DFT results

Formula, Space group, Functional, Result, observed
Br6GeRbV, "P312, #149", r²SCAN+U+rVV10 shifted to the HSE06 gap, "n(E ⊥ c) at 589 nm 1.63; n (E ∥ c, λ = 589 nm) 1.98", -
CuMnO12V4, "C2, #5", r²SCAN+U shifted to the HSE06 gap, index of refraction for b-polarized light (589 nm) 0.68; refractive index at 589 nm at 3° to the c axis 1.86; refractive index nearly perpendicular to (100) at a wavelength of 589 nm 2.20, -
CrMoO4, "I4_1md, #109", r²SCAN+U shifted to the HSE06 gap, "n(E ⊥ c) at 589 nm 3.13; n (E ∥ c, λ = 589 nm) 3.18", -
Ni2O4Zn, "I4_1/amd, #141", r²SCAN+U shifted to the HSE06 gap, "n(E ⊥ c) at 589 nm 3.22; n (E ∥ c, λ = 589 nm) 3.93", -
F6KNp, "P-31c, #163", r²SCAN shifted to the HSE06 gap, "n(E ⊥ c) at 589 nm 1.46; n (E ∥ c, λ = 589 nm) 1.48", -
C6H5NS4, "P2_1/c, #14", r²SCAN+rVV10 shifted to the HSE06 gap, index of refraction for b-polarized light (589 nm) 2.05; refractive index at 589 nm at 46° to the c axis 2.13; refractive index at 589 nm for light polarized at 41° to a 2.23, -
Br10Mo3Se7Te2, "P-1, #2", r²SCAN+rVV10 shifted to the HSE06 gap, refractive index at 589 nm at 29° to the c axis 2.70; refractive index at 589 nm for light polarized at 47° to a 2.78; refractive index at 589 nm for light polarized at 46° to a 2.84, -
I6ScY, "C2, #5", r²SCAN shifted to the HSE06 gap with spin–orbit coupling, n(589 nm) nearly ⊥ ab 2.22; index of refraction for b-polarized light (589 nm) 2.30; refractive index at 589 nm for light polarized at 3° to a 2.30, -
C7H7ClN2, P-1, r²SCAN+rVV10 shifted to the HSE06 gap, refractive index at 589 nm for light polarized at 46° to a 1.57; refractive index at 589 nm at 21° to the c axis 1.86; refractive index at 589 nm in a direction 42° from the b axis 2.08, -
C9H10N4O2S, "P-1, #2", r²SCAN+rVV10 shifted to the HSE06 gap, refractive index at 589 nm at 47° to the c axis 1.54; refractive index at 589 nm in a direction 26° from the b axis 1.93; refractive index at 589 nm for light polarized at 42° to a 2.10, -
CaCl6TiTl, "C2/c, #15", r²SCAN+U+rVV10 shifted to the HSE06 gap, refractive index at 589 nm for light polarized at 36° to a 1.83; refractive index at 589 nm at 36° to the c axis 1.85; index of refraction for b-polarized light (589 nm) 1.85, -
Cl4H2RbTl, "I422, #97", r²SCAN shifted to the HSE06 gap with spin–orbit coupling, "n(E ⊥ c) at 589 nm 1.87; n (E ∥ c, λ = 589 nm) 1.78", -
H2KO4P, "Fdd2, #43", r²SCAN shifted to the HSE06 gap, "n (E ∥ a, λ = 589 nm) 1.54; index of refraction for b-polarized light (589 nm) 1.52; n (E ∥ c, λ = 589 nm) 1.49", "H2KO4P (I-42d): refractive index 1.47 (along c, wavelength within 546-633 nm); H2KO4P (tetragonal, I-42d): refractive index 1.512 (at 546 nm, in the basal plane, 298 K)"
NbO4Ta, "I4_1md, #109", r²SCAN shifted to the HSE06 gap, "n(E ⊥ c) at 589 nm 2.68; n (E ∥ c, λ = 589 nm) 3.77", -
C7H8BiBr3Te, "P2_1/c, #14", r²SCAN shifted to the HSE06 gap with spin–orbit coupling, refractive index at 589 nm at 48° to the c axis 2.24; index of refraction for b-polarized light (589 nm) 2.29; refractive index at 589 nm for light polarized at 38° to a 2.52, -
MnS5Sr2Y, "Cmc2_1, #36", r²SCAN shifted to the HSE06 gap, "n (E ∥ a, λ = 589 nm) 2.00; index of refraction for b-polarized light (589 nm) 2.55; n (E ∥ c, λ = 589 nm) 2.26", -
C12H15Cl2CoN4O, P-1, r²SCAN+rVV10 shifted to the HSE06 gap, refractive index at 589 nm at 22° to the c axis 1.75; refractive index at 589 nm in a direction 38° from the b axis 1.92; refractive index at 589 nm for light polarized at 30° to a 1.94, -
BaF4V, "Cmcm, #63", r²SCAN+U shifted to the HSE06 gap, "n (E ∥ a, λ = 589 nm) 1.59; index of refraction for b-polarized light (589 nm) 1.57; n (E ∥ c, λ = 589 nm) 1.60", -
O4SbV, "Pnna, #52", r²SCAN shifted to the HSE06 gap, "n (E ∥ a, λ = 589 nm) 2.59; index of refraction for b-polarized light (589 nm) 2.76; n (E ∥ c, λ = 589 nm) 2.76", -
Li2NpS4Ti, "P2/m, #10", r²SCAN shifted to the HSE06 gap, "index of refraction for b-polarized light (589 nm) 1.91; n (E ∥ a, λ = 589 nm) 1.89; RI (λ = 589 nm, ⊥ ab plane) 2.58", -
Br2Cl4K2Nb, "C2/m, #12", r²SCAN+rVV10 shifted to the HSE06 gap, refractive index at 589 nm for light polarized at 24° to a 1.64; refractive index at 589 nm at 10° to the c axis 1.76; index of refraction for b-polarized light (589 nm) 1.81, -
C9H9BrN2O4, "P-1, #2", r²SCAN+rVV10 shifted to the HSE06 gap, refractive index at 589 nm in a direction 38° from the b axis 1.52; refractive index at 589 nm for light polarized at 35° to a 1.78; refractive index at 589 nm at 48° to the c axis 2.09, -
BrCLa2N3, "Cmmm, #65", r²SCAN shifted to the HSE06 gap, "n (E ∥ a, λ = 589 nm) 2.27; index of refraction for b-polarized light (589 nm) 2.35; n (E ∥ c, λ = 589 nm) 2.22", -
AgO4Se, "P-1, #2", r²SCAN shifted to the HSE06 gap, refractive index at 589 nm in a direction 52° from the b axis 2.00; refractive index at 589 nm at 38° to the c axis 2.16; refractive index at 589 nm in a direction 43° from the b axis 5.25, -
RbPbNpCl6, P-31c, r²SCAN+rVV10 shifted to the HSE06 gap, "n(E ⊥ c) at 589 nm 1.73; n (E ∥ c, λ = 589 nm) 1.71", -
Hf3N4, "R-3m, #166", r²SCAN shifted to the HSE06 gap, "n(E ⊥ c) at 589 nm 3.07; n (E ∥ c, λ = 589 nm) 2.86", -
RbVF4·2H2O, "C2/c, #15", r²SCAN+U shifted to the HSE06 gap, "RI (λ = 589 nm, ⊥ ab plane) 1.45; index of refraction for b-polarized light (589 nm) 1.47; n (E ∥ a, λ = 589 nm) 1.49", -
BiFe2O9Si2, "P1, #1", r²SCAN+U+rVV10 shifted to the HSE06 gap, refractive index at 589 nm at 17° to the c axis 2.01; refractive index at 589 nm in a direction 57° from the b axis 2.23; refractive index at 589 nm in a direction 33° from the b axis 2.49, -
Li2O3Pb, "C2/c, #15", r²SCAN shifted to the HSE06 gap, refractive index at 589 nm at 23° to the c axis 2.11; index of refraction for b-polarized light (589 nm) 2.14; refractive index at 589 nm for light polarized at 13° to a 2.14, -
CrO7P2Zn, "P2_1/c, #14", r²SCAN+U shifted to the HSE06 gap, refractive index at 589 nm at 40° to the c axis 1.67; refractive index at 589 nm for light polarized at 20° to a 1.70; index of refraction for b-polarized light (589 nm) 1.71, -
FeGeOTe, Pbcm, r²SCAN+rVV10 shifted to the HSE06 gap, "n (E ∥ a, λ = 589 nm) 3.41; index of refraction for b-polarized light (589 nm) 6.22; n (E ∥ c, λ = 589 nm) 6.67", -
FN2Tl, "Cm, #8", r²SCAN+rVV10 shifted to the HSE06 gap, refractive index at 589 nm at 12° to the c axis 1.68; index of refraction for b-polarized light (589 nm) 1.78; refractive index at 589 nm for light polarized at 21° to a 1.85, -